TiNiGeSi (Pm) by PBE => energy of formation -0.37 eV/atom
ordered Si₀.₅Sn₀.₅ (Cm, #8) by PBEsol => energy of formation 0.15 eV/atom
cubic SnTiO3 (Pm-3m) by MACE-MPA-0 (machine-learned potential) => energy of formation -2.34 eV/atom
TeCrO6 (Pm) by PBE+D3(BJ) => energy of formation -1.06 eV/atom